Computed values

- SrSn2Ge2, slab cut parallel to the (11-20) plane, about 10 Å thick, orientation given in the ordered crystal's axes, with lead in place of the outermost tin: SOGGA DOS within ~0.2 eV of EF 0.533 states/eV per atom
- orthorhombic Fe6AlSi5 [Immm, orthorhombic], (001) surface, 17.5-Å-thick slab: DFT-LDA DOS within ~0.2 eV of EF 0.603 states/eV per atom
- hexagonal Sc3Rh2PdGa3 [P-62m, hexagonal], (10-10) surface, 18.6-Å-thick slab: DFT (PBEsol) (remark: doubtful) DOS within ~0.2 eV of EF 0.677 states/eV per atom
- cubic HfGe [Fm-3m, cubic], (001) surface, 16.1-Å-thick slab: WC DOS within ~0.2 eV of EF 0.230 states/eV per atom
- CuAl8 [I4/mmm], (110) surface, 11.9 Å film: DFT-LDA DOS within ~0.2 eV of EF 0.375 states/eV per atom
- monoclinic Pd5Au2Zn2 [C2/m, monoclinic]: DFT (r2SCAN) DOS within ~0.2 eV of EF 0.394 states/eV per atom
- Zr2O, (010) film, about 8 Å thick: hybrid DFT (HSE06) DOS within ~0.2 eV of EF 0.845 states/eV per atom
- TaSe2 [R-3m], sheet, 4 layers: r2SCAN+rVV10 DOS within ~0.2 eV of EF 0.539 states/eV per atom
- cubic TaMoNiAl [F-43m, cubic], (110) surface, 10.8-Å-thick slab: r2SCAN+rVV10 DOS within ~0.2 eV of EF 0.715 states/eV per atom
- Sr2Ni3, slab cut parallel to the (100) plane, roughly 8 Å in thickness, outermost Sr sites occupied by Ba: DFT (PBEsol) DOS within ~0.2 eV of EF 1.034 states/eV per atom, spin polarisation of the electronic states near the Fermi level -38.99 %, largest atomic spin magnetic moment 0.243 μ_B
- tetragonal TiTa2Ge2 [P4/mbm, tetragonal], (100) surface, 13.4-Å-thick slab: HSEsol DOS within ~0.2 eV of EF 0.396 states/eV per atom
- tetragonal Ir4CuAl5 [P4/mmm, tetragonal], (110) surface, 4.2-Å-thick slab: rev-vdW-DF2 DOS within ~0.2 eV of EF 0.572 states/eV per atom